Crystal  Space group  Case  Method  Remark  Result
Hg3As2Cl2  P-1  sulfur at the chlorine position (S_Cl), on 1 of 10 sublattice sites  r2SCAN+D4+SOC  doubtful: it includes the strain energy of another functional's geometry  energy of substitution 1.37 eV
Ti3In  Pm-3m  (111) surface, 7.1 Å film  HSE03  -  work function φ 4.26 eV
HfTi2Sb  -  slab cut parallel to the (001) plane, roughly 8 angstroms thick, using the ordered phase's crystallographic axes, outermost titanium atoms replaced by niobium  PBEsol  -  work function φ 4.29 eV
SrCaMo2O8  I-4  -  PET-OMat-S (machine-learned potential)  -  bulk modulus B 68 GPa
NbWS2Se2  C2/m  -  r2SCAN+D3(BJ)  -  DOS within ~0.4 eV of E_F 0.458 states/eV per atom
Ca4YSe5 (110) surface  I4/m  13.0 Å thick  r2SCAN+rVV10  -  surface energy 0.84 J/m²
PbPo  Fm-3m  neutral O interstitial, 32-atom cell, Po-rich  vdW-DF-cx  doubtful: it includes the strain energy of another functional's geometry  defect formation enthalpy ΔH_f -0.17 eV
Mg2Hg2Zn3CdS8  Pm  -  MACE-MPA-0 (machine-learned potential)  -  Voigt–Reuss–Hill shear modulus 19.82 GPa; E_Hill 53.16 GPa; highest zone-center phonon frequency of the computed cell 335.8 1/cm; energy of mixing ΔE_mix (reference states: MgHgZn2S4 and MgHgCd2S4, both in space group R3m) 2.603 meV per atom; ν_H 0.341; longitudinal wave speed c_L in a polycrystal 4.271 km s⁻¹
TiCo3Al2  Cmmm  neutral missing aluminum atom (v_Al) (site 2 of 3), supercell of 36 atoms  PBEsol  -  mean radial displacement of the defect's first coordination shell (positive outward) 0.007 Å; largest displacement of a host atom 0.044 Å
Ba3CaCo2Na2N2  Fmmm  -  SevenNet-0 (machine-learned potential)  -  bulk modulus B 37 GPa
Ti2Pt2Se5Te3  P3m1  antimony at the tellurium position (Sb_Te) (site 2 of 3), on 1 of 9 sublattice sites  r2SCAN+D3(BJ)  -  energy of substitution 0.11 eV
SnPtS4  P2/m  -  PET-MAD-S 1.6+D3(BJ) (machine-learned potential)  -  mean atomic volume 20.7 A^3/atom
Co2PtNi  I4/mmm  neutral nickel-on-platinum antisite (Ni_Pt), supercell of 36 atoms  PBEsol  -  DOS within ~0.4 eV of E_F 1.171 states/eV per atom; near-E_F spin polarization -64.32 %; net spin magnetisation per cell 41.66 μ_B; maximum spin magnetic moment on a single atom 1.795 μ_B
Mn3ReAu4Ga8  Fmm2  -  MACE-MPA-0 (machine-learned potential)  -  highest zone-center phonon frequency of the computed cell 213.5 1/cm; energy of mixing ΔE_mix (reference states: MnAuGa2 and ReAuGa2, both in space group Pmma) -7.188 meV per atom
Ca3Mg2Al7 (100) surface  C2/m  9.2 Å thick  PET-MAD-S 1.6 (machine-learned potential)  -  surface energy 0.88 J/m²
NbGeAs (100) surface  P4/nmm  10.7 Å thick  PBEsol+DMFT  -  largest local d moment surviving at long times in the paramagnet 0.324 μ_B; max. instantaneous d moment 1.787 μ_B; quasiparticle mass renormalisation 1.147